DFT results

Within DFT-PBEsol, HfMoGe (Pnma) (biaxially strained by +4.5% in the (100) plane) is found to have an average DOS within approximately ±0.4 eV of the Fermi level of 0.515 states/eV per atom, a strain energy per atom of 61.83 meV/atom and a mean in-plane stress σ∥ (positive = tensile) of 12.26 GPa.

ScPt6Al (P4/mmm) was studied in PET-OMat-S (machine-learned potential), where its bulk modulus K equals 203 GPa.

MgHg₂Cd₂S₅ (Imm2) was studied in DFT-HSE06, where its calculated bandgap energy equals 1.5 eV.

Cs₂Pb₂O₃ (R3̄m) was studied in DFT-PBEsol, where its CBM effective mass equals 0.31 m_e.

Within DFT-PBEsol, NaLiAg₂HfS₄ (P4̄2m) is found to have a static relative permittivity of 7.

Within mBEEF, isoferroplatinum (FePt₃) (+3% [110] uniaxial strain) (remark: not the ground state) is found to have a magnetic moment of 1.1 μ_B/atom. Experiment gives unstrained FePt3 (disordered fcc, Fm-3m) a saturation moment per atom of 1 μB (disordered by cold working, low temperature).

TiAu2Zn (I4/mmm) (on the lattice of TiPd2Zn) was studied in WC, where its average DOS within approximately ±0.2 eV of the Fermi level equals 0.672 states/eV per atom and its average vF equals 3.371 10⁵ m/s.

Within SevenNet-l3i5 (machine-learned potential), Mo2Zn (P-3m1) (remark: without LO-TO splitting) is found to have a top zone-centre optical mode of 208 cm⁻¹.